{"compound": "Hf5TaRu6", "space_group": "Immm", "system": "neutral Ta-on-Hf antisite (site 1 of 3), 24-atom cell, from the pure elements", "method": "SCAN+rVV10", "remark": "doubtful: it includes the strain energy of another functional's geometry", "E_f [eV]": 1.4}
{"compound": "BSi2P", "space_group": "I-42d", "system": "Sb substituting for P, 1 in 16", "method": "r2SCAN+D3(BJ)-ATM", "energy of substitution [eV]": 2.0}
{"compound": "Ta5Mo2", "space_group": "C2/m, No. 12", "system": "(001) surface, 21.5 Å thick film", "method": "DFT-r2SCAN", "vacuum work function [eV]": 3.7}
{"compound": "Ag2CdGeTe3S", "space_group": "P1, No. 1", "method": "revPBE0", "calculated bandgap energy [eV]": 1.7}